DFT results

| Compound | Symmetry | Method | Remark | Hole effective mass (harmonic mean over directions) [m_e] |
|---|---|---|---|---|
| NaLi2N9 | C2/m | DFT (PBEsol) | doubtful | 2.081 |